compound  system  theory  remark  result
diffusion of the interstitial F along the Σ5 (210)[001] symmetric tilt grain boundary in L12 Al3Sc  -  RPBE  not checked against measurements; some host atoms leave their sites in the lowest form  segregation energy from the same defect in bulk Al3Sc (negative if bound) -1.05 eV
the aqueous cleavage of the Si-N bond of Si(OH)2F-NHSiH3 (a cluster model of silicon nitride) by HF2⁻ with NH4⁺  3 further explicit waters, etchant at 1 mol/L, its parts already together, associative path  ωB97M-V/SMD//B3LYP-D4  this method missed its lab check  Gibbs energy of the product complex relative to the separated reactants (25 °C) -37.1 kJ/mol
pristine Mo(110)  ordered monolayer of the sulfonic acid C6H6O3S (R-SO3H → RSO3* + ½ H2, R = phenyl), surface density 3.58 molecules per nm², 1 in each cell  rev-vdW-DF2  this kind of calculation missed its lab check; such tilts were far too large  tilt of the tails from the surface normal 1 degrees
hexagonal lanthanum oxide  Ni dopant on a La site, charge -1, spin 1, about C3v symmetry, nucleus: O with 1 Ni at 2.03 Å and 3 La at 2.41 to 2.48 Å, 2.03 Å from the atom with the most spin, mean of 3 alike  r2SCAN on HSE06 geometries  in a test radical the isotropic part was over 25% off the all-electron value  isotropic ¹⁷O hyperfine coupling a -10.5 MHz; axial ¹⁷O hyperfine coupling b (A∥ = a + 2b) -2.72 MHz